Within DFT-PBEsol, a kink in a densely packed, square-faceted step of type A on the (111) facet of Cu (copper) (space group No. 225) (using the kinked (659) surface without reconstruction, kink separation 8.8 Å, terraces of width 8.3 Å) is found to have a reduction in kink energy due to relaxation of 8 meV and a broken-bond count per kink (kinked minus straight step, neighbour cut-off 3.03 Å) of 1.